Within HSE, MnPdTe<sub>6</sub> (R-3, #148) is found to have a calculated electronic band gap of 0.00 eV.
Within HSE, pseudo-orthorhombic CAS2 is found to have a calculated electronic band gap of 6.63 eV.